gas-phase dissociative ionization e⁻ + tBu-dad → (CH3)2CNCHCHNC(CH3)3⁺ (rearranged) + CH3 + 2 e⁻, parent molecule: 1,4-di-tert-butyl-1,4-diazabutadiene
functional: B2GP-PLYP-D3(BJ)//ωB97X-D3(BJ)
remark: this method's mean absolute error is over its lab check's limit
0 K thermochemical threshold energy: 8.13 eV

short-circuited Ag(001)/PbZr0.5Ti0.5O3(001)/Ag(001) capacitor with a tetragonal P4mm film, 17 cation planes thick, ending in (Zr,Ti)O2, ordered alloy, fcc Ag strained to fit the film, abrupt single-domain model
functional: r2SCAN+rVV10
remark: the same calculation in HSE06 missed its lab check; sensitive to the k-mesh; a band edge is near the Fermi level in r2SCAN+rVV10, so carriers may spill into the film
electron barrier Φe at the interface with negative bound polarization charge: 1.83 eV
electron injection barrier at the electrode to which the polarization points: 0.24 eV
hole SBH at the interface on the tail side of the polarization vector: 0.99 eV
φBp at the interface where P points from the film into the electrode: 2.58 eV

vacuum-separated HfO2 (100) slab containing 8 cation planes and constructed from the tetragonal structure (space group P42/nmc), hkl in the 3.6 × 3.6 × 5.2 Å cell setting, 4 H2O/37 Å² adsorbed on each face
functional: LDA on r2SCAN+rVV10 geometries
remark: not checked against measurements; it may have no barrier to the lower form; some molecules are loosely bound and turn easily; sensitive to the arrangement of H; only metastable
size of the vacuum-level shift from one face to the other: 0.49 eV

SiO2 on the Si3N4 substrate, O vacancy (charge 0; 0.4 Å into the amorphous Si3N4 from the interface; nearest its centre are Si at 1.3 Å, Si at 1.4 Å and O at 2.3 Å) in a stack
functional: PBEsol on HSE06 geometries
remark: atoms' shifts narrowly missed their lab check; one small model of the interface
initial-state Si 2p core-level shift (CLS) in binding energy due to the defect for a single atom at 3.2 Å from its centre (higher in value of 2 inequivalent sites there): 0.03 eV
initial-state contribution to the defect-induced Si 2p binding-energy shift of an atom 3.3 Å from the defect's center: 0.03 eV
defect-induced initial-state Si 2p binding-energy shift averaged over 2 atoms 3.5 Å from the defect center: -0.01 eV
initial-state contribution to the defect-induced N 1s binding-energy shift of an atom 3.5 Å from the defect's center: 0.02 eV